DFT results

compound, case, functional, remark, result
"Si(100)-(2×1), with one Br on each dimer atom", "etch step (*Si)2(*SiBr)SiBr + H2O(g) + H2O(g) → (*Si)2(*SiBr)Si(OH) + HBr(g) + H2O(g) (H2O replacing Br, with a second H2O as the proton's relay), 1.18 nm² cell", r2SCAN+rVV10, -, length of the new Si-O bond in the product 1.64 Å
amorphous InGaZnO₄ with a surface OH density of 6.9 nm⁻², "reaction O-SiMe2(NMe2)* + H2O → O-SiMe2(OH)* + HNMe2 (co-reactant's ligand exchange; following O-H* + SiMe2(NMe2)2 → O-SiMe2(NMe2)* + HNMe2; the grafted Si is bonded to one O of the surface), A_cell = 1.16 nm²", r2SCAN+rVV10, one patch of a glass that a learned potential made, length of the new Si-O bond in the product 1.68 Å; length of the new H-O bond in the product 0.98 Å